Mo in Im-3m, cubic, P randomly substituted for Mo, concentration of 12.0 per 100 host sites, no thermal vibrations, isotropic average by r2SCAN + Kubo-Greenwood on PBEsol geometries (remark: not checked against measurements) => ρ0 87.6 μΩ cm, concentration-normalised residual resistivity of the defects 7.3 μΩ cm per % of sites
Si2W in I4/mmm, tetragonal, O atoms dispersed at random in the lattice interstices, concentration of 3.2 per 100 host sites, no thermal vibrations, isotropic average by PBEsol + Kubo-Greenwood (remark: not checked against measurements; over 15% unsure, as the sampled cells differ; the extrapolation to zero broadening is over 20% unsure; the cells have too few levels near the Fermi level for a sure extrapolation; the host has few or slow carriers, so it may be off severalfold) => ρ0 121 μΩ cm, concentration-normalised residual resistivity of the defects 38 μΩ cm per % of sites
NiSi2 in Fm-3m, randomly placed Ni vacancies, 12.1 per 100 lattice sites, or 36% of the Ni sites, atoms at rest, averaged over directions by LDA + Kubo-Greenwood on PBEsol geometries (remark: not checked against measurements) => ρ0 70.5 μΩ cm, concentration-normalised residual resistivity of the defects 5.8 μΩ cm per % of sites
Si2Ti in Cmcm, orthorhombic, random distribution of silicon vacancies, c = 3.0/100 per lattice site, or 5% relative to Si sites only, static ions, directional average by r2SCAN + Kubo-Greenwood on PBEsol geometries (remark: not checked against measurements) => ρ0 128 μΩ cm, concentration-normalised residual resistivity of the defects 42 μΩ cm per % of sites